Calculated properties

Within DFT (r2SCAN), amorphous In₂O₃/SnO₂-doped ZnO (17.6 mol% In₂O₃ and 7.1 mol% SnO₂) (remark: a learned potential made the glass) is found to have a static relative permittivity ε_r of 14.8.
Within r²SCAN with HSE06's shift, amorphous Ge28Sb20Te52 (remark: a learned potential made the glass) is found to have a refractive index n at λ = 1550 nm of 5.069.
Within r²SCAN+rVV10, a-ZrO₂–Bi₂O₃–WO₃ (57.1 mol% ZrO₂, 14.3 mol% Bi₂O₃, 28.6 mol% WO₃) (remark: a learned potential made the glass) is found to have a ρ of 6.399 g/cm3, a modulus of elasticity of 72.0 GPa, a mean cation coordination number of 5.76, an average distance between bonded atoms of 2.101 Å and a ΔE_f of -2.74 eV atom⁻¹.
Within a learned potential, a-SiO₂-MgO (molar ratio 79:21) is found to have a ρ of 2.325 g/cm3, an atom density of 69.84 atoms/nm³ and a mean cation coordination number of 4.115.
amorphous Ca70Zr22Mg8 was studied in DFT (r2SCAN) (remark: a learned potential made the glass), where its ρ equals 2.237 g/cm3, its ⟨CN⟩ equals 12.3, its average distance between bonded atoms equals 3.729 Å and its ΔE_f equals 0.154 eV atom⁻¹.
Within r²SCAN+rVV10, a-Se₇₉Ge₂₁ (remark: a learned potential made the glass) is found to have a ρ of 4.176 g/cm3, a modulus of elasticity of 13.7 GPa, a ⟨CN⟩ of 2.42, an average distance between bonded atoms of 2.375 Å and a ΔE_f of -0.104 eV atom⁻¹.
a-ZnO–Ga₂O₃–WO₃ (83.3 mol% ZnO, 11.1 mol% Ga₂O₃, 5.6 mol% WO₃) was studied in r²SCAN with HSE06's shift (remark: a learned potential made the glass), where its refractive index n at λ = 633 nm equals 2.004.
a-La₂O₃–HfO₂–ZrO₂ (22 mol% La₂O₃, 42.7 mol% HfO₂, 35.4 mol% ZrO₂) was studied in r²SCAN with HSE06's shift (remark: a learned potential made the glass), where its computed Tauc bandgap E_g equals 5.42 eV and its refractive index n at λ = 633 nm equals 2.085.
amorphous Si69Zr24B7 oxynitride with 50% N was studied in r²SCAN+rVV10 (remark: a learned potential made the glass), where its ρ equals 3.438 g/cm3, its modulus of elasticity equals 135 GPa, its mean cation coordination number equals 4.37, its average distance between bonded atoms equals 1.828 Å and its ΔE_f equals -2.06 eV atom⁻¹.
a-Nb₂O₅–La₂O₃–HfO₂ (40.7 mol% Nb₂O₅, 22 mol% La₂O₃, 37.4 mol% HfO₂) was studied in r²SCAN+rVV10 (remark: a learned potential made the glass), where its ρ equals 5.962 g/cm3, its modulus of elasticity equals 88.0 GPa, its mean cation coordination number equals 6.31, its average distance between bonded atoms equals 2.173 Å and its ΔE_f equals -3.31 eV atom⁻¹.
Within DFT (r2SCAN), a-ZnO–GeO₂–In₂O₃ (66 mol% ZnO, 30.9 mol% GeO₂, 3.1 mol% In₂O₃) (remark: a learned potential made the glass) is found to have a static relative permittivity ε_r of 12.4.
Ta₅₆Ni₂₆La₁₈ metallic glass was studied in DFT (r2SCAN) (remark: a learned potential made the glass), where its ρ equals 12.07 g/cm3, its ⟨CN⟩ equals 12.0, its average distance between bonded atoms equals 3.003 Å and its ΔE_f equals 0.0564 eV atom⁻¹.
a-SiO₂–Y₂O₃–Ta₂O₅–Al₂O₃ (51.9 mol% SiO₂, 21.5 mol% Y₂O₃, 17.8 mol% Ta₂O₅, 8.9 mol% Al₂O₃) was studied in DFT (r2SCAN) (remark: a learned potential made the glass), where its formation energy E_f equals -3.199 eV atom⁻¹.
Within r²SCAN+rVV10, a-Te₇₉Si₂₁ (remark: a learned potential made the glass) is found to have a ρ of 4.901 g/cm3, a modulus of elasticity of 17.5 GPa, a ⟨CN⟩ of 2.50, an average distance between bonded atoms of 2.633 Å and a ΔE_f of 0.0474 eV atom⁻¹.
Within r²SCAN+rVV10, a-Se₅₂Ge₂₀Te₁₈P₁₀ (remark: a learned potential made the glass) is found to have a ρ of 4.363 g/cm3, a modulus of elasticity of 17.0 GPa, a ⟨CN⟩ of 2.51, an average distance between bonded atoms of 2.424 Å and a ΔE_f of -0.0815 eV atom⁻¹.
Within DFT (r2SCAN), amorphous Si$_{0.51}$Al$_{0.25}$Y$_{0.24}$O$_{x}$N$_{y}$ (N/(N+O) = 0.08) (remark: a learned potential made the glass) is found to have a static relative permittivity ε_r of 8.66.
Within r²SCAN+rVV10, a-B₁₅H₁₁N₄₇Si₂₇ (ρ = 1.827 g/cm³) (remark: a learned potential made the glass) is found to have a modulus of elasticity of 103 GPa, an average distance between bonded atoms of 1.674 Å, a ΔE_f of -0.854 eV atom⁻¹ and a pressure (−Tr(σ)/3) of -4.2 GPa.
Within DFT (r2SCAN), amorphous Fe81B8Ni6Y5 (remark: a learned potential made the glass) is found to have a ρ of 7.302 g/cm3, a ⟨CN⟩ of 12.3, an average distance between bonded atoms of 2.591 Å and a ΔE_f of 0.0820 eV atom⁻¹.
a-Al₂O₃–SiO₂–Y₂O₃ (57.4 mol% Al₂O₃, 36.1 mol% SiO₂, 6.6 mol% Y₂O₃) was studied in DFT (r2SCAN) (remark: a learned potential made the glass), where its formation energy E_f equals -3.128 eV atom⁻¹.
amorphous Pb50Nb30Bi20 oxide was studied in r²SCAN with HSE06's shift (remark: a learned potential made the glass), where its computed Tauc bandgap E_g equals 3.51 eV and its refractive index n at λ = 633 nm equals 2.267.
Within r²SCAN+rVV10, amorphous Si63N28O9 at 2.345 g/cm³ (remark: a learned potential made the glass) is found to have a modulus of elasticity of 128 GPa, an average distance between bonded atoms of 2.010 Å, a ΔE_f of -0.720 eV atom⁻¹ and a pressure (−Tr(σ)/3) of -4.1 GPa.
Within r²SCAN with HSE06's shift, a-As₅₀Se₃₀Sn₁₅Sb₅ (remark: a learned potential made the glass) is found to have a refractive index n at λ = 1550 nm of 4.210.
a-SiO₂–Y₂O₃–Al₂O₃ (59.2 mol% SiO₂, 25.4 mol% Y₂O₃, 15.5 mol% Al₂O₃) was studied in DFT (r2SCAN) (remark: a learned potential made the glass), where its formation energy E_f equals -3.284 eV atom⁻¹.
Within r²SCAN+rVV10, amorphous Si52La40Zr8 oxide (remark: a learned potential made the glass) is found to have a ρ of 4.465 g/cm3, a modulus of elasticity of 74.7 GPa, a mean cation coordination number of 5.50, an average distance between bonded atoms of 2.147 Å and a ΔE_f of -3.38 eV atom⁻¹.
a-Te₃₃Se₂₇Ge₂₅Ga₁₅ was studied in r²SCAN with HSE06's shift (remark: a learned potential made the glass; this method failed a lab check: Tauc gap, between like materials), where its computed Tauc bandgap E_g equals 0.843 eV.
amorphous Si81P19 oxide was studied in DFT (r2SCAN) (remark: a learned potential made the glass), where its static relative permittivity ε_r equals 4.05.
Within r²SCAN with HSE06's shift, a-Sb₄₀S₃₇Se₂₃ (remark: a learned potential made the glass; this method failed a lab check: Tauc gap, between like materials) is found to have a computed Tauc bandgap E_g of 1.64 eV.
Within DFT (r2SCAN), a-SiO₂–Al₂O₃–La₂O₃ (62.1 mol% SiO₂, 24.1 mol% Al₂O₃, 13.8 mol% La₂O₃) (remark: a learned potential made the glass) is found to have a formation energy E_f of -3.163 eV atom⁻¹.
Within DFT (r2SCAN), Fe₇₇B₁₂Ta₁₁ metallic glass (remark: a learned potential made the glass) is found to have a ρ of 9.026 g/cm3, a ⟨CN⟩ of 12.4, an average distance between bonded atoms of 2.565 Å and a ΔE_f of 0.0748 eV atom⁻¹.
a-S₄₄As₂₇Ge₁₈Ga₁₁ was studied in hybrid DFT (HSE06) (remark: a learned potential made the glass), where its computed band gap E_g excluding band-tail states equals 2.23 eV.
amorphous Fe82B10P8 was studied in DFT (r2SCAN) (remark: a learned potential made the glass), where its ρ equals 7.266 g/cm3, its ⟨CN⟩ equals 12.2, its average distance between bonded atoms equals 2.520 Å and its ΔE_f equals -0.00884 eV atom⁻¹.
Within DFT (r2SCAN), amorphous Si72Al20Y8 oxide (remark: a learned potential made the glass) is found to have a formation energy E_f of -3.005 eV atom⁻¹.